At the DFT (PBEsol) level, a neutral Sn vacancy in Si4Ge3Sn (space group Pmm2) (32-atom cell, from the pure elements) shows a formation energy of 2.7 eV. At the SCAN level, the (100) surface of KHBr2 (space group I4/mcm) (14.5 Å film) shows an electron affinity of 1.9 eV. At the r2SCAN meta-GGA level, a (110)-oriented surface of Cu2AgY3 (space group P4/mmm) (4.9 Å slab) shows a mean nearest-neighbor separation of 2.781 angstrom, a height difference between the highest and lowest nuclei in the film of 2.587 angstrom and a shortest nearest-neighbor distance of 2.749 angstrom. At the HSE06 hybrid DFT level, the (11-20) surface of MgIn6Sn2 (space group P-3m1) (5.2 Å film) (remark: doubtful) shows a density of states within about 0.2 eV of the Fermi energy of 0.412 states/eV per atom. At the r2SCANh level, PdMg2O4 (space group Cmmm) shows a calculated width of the largest electronic gap close to E_F of 3.026 eV and a calculated energy gap between occupied and unoccupied states of 3.026 eV. At the HSE06 hybrid DFT level, a neutral H interstitial in KLaSiS4 (space group P21) (28-atom cell) shows a calculated width of the largest electronic gap close to E_F of 3.651 eV and a calculated energy gap between occupied and unoccupied states of 0.000 eV. At the HSE06 hybrid DFT level, the (11-20) surface of Ta2Nb2CN3 (space group P-3m1) (4.6 Å film) shows a density of states within about 0.2 eV of the Fermi energy of 0.323 states/eV per atom. At the DFT (PBEsol) level, Hf2Co6B (space group P4/mmm) shows a density of states within about 0.4 eV of the Fermi energy of 0.906 states/eV per atom, a spin polarization around the Fermi energy of -37.36 % and a maximum local spin moment of 0.650 μ_B.